| Crystal | Space group | Case | Theory | Remark | Substitution energy [eV] |
|---|---|---|---|---|---|
| Ti4Fe3Ni | Pmmm | Ta substitutional on Ti (TaTi) (next to 8 Fe), sublattice concentration 1/16 | r2SCAN+SOC | doubtful: it includes the strain energy of another functional's geometry | 0.5 |
| CdHgZnS3 | Pmm2 | Ga substitutional on Zn (GaZn) (site 2 of 2), sublattice concentration 1/4 | PBEsol | - | 0.8 |
| chalcopyrite CuAlS2 | I-42d | Pd substituting for Al, 1 in 8 | r2SCAN+rVV10 | doubtful | 3.5 |
| MgZr2As2 | P4/mbm | Sc substitutional on Zr (ScZr), sublattice concentration 1/12 | r2SCAN+SOC | doubtful: it includes the strain energy of another functional's geometry | -0.4 |
| Pd3In | Pm-3m | Fe substitutional on In (FeIn), sublattice concentration 1/8 | PBEsol | - | 1.5 |
| NbFeNi2 | I4/mmm | vanadium substitutional on Nb, sublattice concentration 1/9 | r2SCAN | doubtful | -0.1 |
| NiAl2O4 | I41/amd | Pd substituting for Al, 1 in 8 | PBEsol | - | 6.7 |
| Sc3Zn2In | P4/mmm | Nb substitutional on Sc (NbSc) (8-fold site), sublattice concentration 1/12 | r2SCAN | - | 1.1 |
| Mg2YAu | F-43m | Sc substitutional on Y (ScY), sublattice concentration 1/8 | MS2 | doubtful: it includes the strain energy of another functional's geometry | 0.1 |
| RhPt2CuAl8 | P422 | Ag substitutional on Pt (AgPt) (next to 8 Al and 2 Cu), sublattice concentration 1/4 | vdW-DF-cx | doubtful: it includes the strain energy of another functional's geometry | 2.3 |
| Ir2Pt | I4/mmm | Ga substitutional on Pt (GaPt), sublattice concentration 1/9 | HSE06 | doubtful: it includes the strain energy of another functional's geometry | -1.5 |
| Au6In | P4/mmm | Ga substituting for In, 1 in 4 | PBEsol | - | 0.1 |
| ordered Mg0.25Hg0.75Se | P-43m | Bi substitutional on Se (BiSe), sublattice concentration 1/16 | PBEsol | - | 1.9 |
| calcium pyroantimonate | Fd-3m | P substitutional on Sb (PSb), sublattice concentration 1/8 | HSE06 | doubtful: it includes the strain energy of another functional's geometry | -0.3 |
| D022 TiAl3 | I4/mmm | Au substituting for Al (site 1 of 2), 1 in 27 | SevenNet-0 (machine-learned potential) | - | -0.2 |
| Ca2Pt3AlSi4 | C222 | Pd substituting for Pt (4-fold site), 1 in 9 | PET-OMat-S (machine-learned potential) | - | 0.4 |
| tetragonal silicon(IV) sulfide | I-42d | Cu substitutional on Si (CuSi), sublattice concentration 1/8 | PBEsol | - | 3.9 |
| titanium monosulphide | P-6m2 | Cu substitutional on Ti (CuTi), sublattice concentration 1/18 | PET-MAD-S 1.6 (machine-learned potential) | - | 2.9 |
| Sc4In3N7 | Imm2 | As substitutional on N (AsN) (site 3 of 7), sublattice concentration 1/14 | MS-PBEl | doubtful: it includes the strain energy of another functional's geometry | 3.1 |
| tetradymite-type Bi2Se2Te | - | I substitutional on Se (ISe), sublattice concentration 1/14 | r2SCAN+rVV10 | doubtful | 0.2 |
| Sn4Si4CGe7 | P1 | Ga substituting for Si (site 4 of 4), 1 in 8 | r2SCAN | - | -0.1 |
| magnesium heptaboride | Imma | Hg substitutional on B (HgB) (site 1 of 5), sublattice concentration 1/28 | LDA+SOC | - | 6.9 |
| YSc2In3Te6 | C2/m | I substitutional on Te (ITe) (site 1 of 2), sublattice concentration 1/18 | SevenNet-0 (machine-learned potential) | - | -0.4 |
| RbSb | P21/c | S substitutional on Sb (SSb) (8-fold site), sublattice concentration 1/16 | PBEsol | - | -0.4 |
| tin(II) selenide | I4/m | Bi substitutional on Sn (BiSn), sublattice concentration 1/12 | PBEsol | - | 0.8 |
| La9In3N2 | P-3m1 | Pb substitutional on In (PbIn) (site 2 of 2), sublattice concentration 1/6 | PBEsol | - | -0.4 |
| NbMo2Se2Te4 | P3m1 | Sb substitutional on Te (SbTe) (site 3 of 4), sublattice concentration 1/16 | PET-OMat-S (machine-learned potential) | doubtful: it includes the strain energy of another functional's geometry | 0.9 |
| alpha-PbO2 | Pbcn | Cl substituting for O, 1 in 16 | MACE-MPA-0 (machine-learned potential) | - | 0.7 |
| SrIr2Ge2 | I4/mmm | Pt substitutional on Ir (PtIr), sublattice concentration 1/10 | PET-OMAD-S (machine-learned potential) | - | -0.2 |
| Pd2AgSn4 | R-3m | Ga substituting for Sn (10-fold site), 1 in 16 | r2SCAN | - | -0.1 |
| ZrCu4Al8 | C2/m | Cd substitutional on Al (CdAl) (12-fold site), sublattice concentration 1/16 | r2SCAN | - | 0.6 |
| double perovskite Sr2AlTaO6 | Fm-3m | As substituting for O, 1 in 24 | TPSS | doubtful: it includes the strain energy of another functional's geometry | 9.5 |